When Si$_{0.5}$Ge$_{0.5}$(100) with the buckled-dimer p(2×2) reconstruction, originally bare, with an adsorbed Cl density of 3.3 atoms nm⁻² (1.23 nm² surface cell) is calculated with r²SCAN+rVV10 (remark: from a provisional projection; one random arrangement of the alloy), the bond-averaged ICOHP before surface treatment for the surviving backbonds to Ge and Si of a surface Si atom to which the treatment attaches 1 Cl is -5.56 eV and the average ICOHP of intact back bonds to Ge and Si after modification, for surface Si bonded to 1 added Cl is -5.08 eV.